DFT results

According to r²SCAN+rVV10, the anatase polymorph of TiO2 with 1 In and 1 V incorporated substitutionally at Ti sites for every 8 formula units (most favorable arrangement found, no external stress) (remark: this method missed its lab check; these methods wrongly put other TiO2 phases below rutile) has a relative energy (rutile = 0) of 34.7 meV per formula unit.